crystal & system & method & remark & result \\
\hline
amorphous In-Ga-Zn oxide (In:Ga:Zn = 1:4:1) & O atom (bonded to 1 In and 2 Ga at 1.82 to 2.08 Å), defect-free, quenched sample 1 & HSE06 on r²SCAN geometries & such values missed their lab check; a learned potential made the glass & quadrupole coupling C_Q of ¹⁷O 5.60 MHz \\
low-density a-InGaZnO$_{4}$ model with ρ = 5.24 g·cm⁻³ & Zn atom (bonded to 3 O; to 4 O without the defect; 3.86 Å from the defect) at interstitial H (charge -1; as a hydroxyl; nearest metals Ga at 2.4 Å, Zn at 2.5 Å, Zn at 2.5 Å, In at 2.6 Å and In at 3.1 Å) & r2SCAN & such values missed their lab check; a learned potential made the glass; metals trap two of the electrons, and in HSE06 such forms are almost never as stable as charge +1; includes a lasting rearrangement of the glass & quadrupole coupling C_Q of ⁶⁷Zn -15.2 MHz; field-gradient asymmetry η 0.54 \\